Computed values

Crystal & Space group & Functional & Static dielectric constant \\
\hline
anticotunnite Cs$_2$Se & - & r2SCAN and r2SCAN+rVV10 & 8.7 \\
AgGaGeSe$_4$ & No. 82 & r2SCAN and r2SCAN+rVV10 & 9.9 \\
Ca$_4$Sb$_2$S & No. 122 & r2SCAN and r2SCAN+rVV10 & 27.1 \\
BaMoF$_5$ & No. 15 & r2SCAN+U and HSE06 & 5.4 \\